crystal & case & method & remark & result \\
\hline
reactant complex of the gas-phase abstraction Pt(acac)2 + H → Pt(CH3C(O)CHC(CH2)O)(acac) + H2 & doublet; acac: acetylacetonate & PBE0-D3(BJ)//ωB97X-D3(BJ) & not checked against measurements & enthalpy change from the free reactants at 298 K -49.9 kJ mol⁻¹ \\
near-interface Ge dangling bond with three Ge back-bonds at GeO$_2$/Ge(001) & 1.5 Å into the Ge from interface 2, total charge 0, reaction: Ge• + HF → Ge-F + H & DFT (r2SCAN) & one path at one site in one model; the released atom ends up bonded, not free; more than one step, with one saddle converged; the reactants have a lower arrangement; only H's modes are counted, with one too many at the saddle; not checked against measurements & forward-barrier shift from zero-point motion with hydrogen -0.108 eV; change in forward barrier height due to zero-point energy, deuterated -0.077 eV; zero-point correction to the reverse barrier with hydrogen 0.033 eV; zero-point shift of the backward barrier, ²H 0.023 eV; ΔZPE of reaction for H -0.141 eV; ZPE correction to the reaction energy (D) -0.100 eV \\
the reaction SiClCH3* → CH3* + SiCl* on Si-terminated TiSi(210) (axes b < c < a) & - & r2SCAN+rVV10//rev-vdW-DF2 & the same calculation in rev-vdW-DF2 missed its lab check & E$_a$ from the adsorbed reactant 1.45 eV \\
a-HfO$_2$ slab with 6.7 surface OH per nm² & MoCl5 adsorbed on a full inhibitor layer of acetic acid (bound by AcOH + OH* → C2H3O2* + H2O; 6.7 per nm²), less one molecule per cell,, 1.19 nm² of surface per supercell & r2SCAN+rVV10 & one patch of a glass that a learned potential made & nearest-neighbour distance from the molecule's Cl to surface H 2.35 Å; shortest Mo–O distance between the molecule and an inhibitor (Mo in the molecule, O in the inhibitor) 1.99 Å; h(Mo) of the precursor above the uppermost heavy atom of the unperturbed layer 1.0 Å; Bader charge of the adsorbate -0.25 e \\